Computed values

## Nb7 V1 [P2/m], +0.8% uniaxial strain along [010]
PET-OMAD-S (machine-learned potential) results
V/N: 17.0 Å^3/atom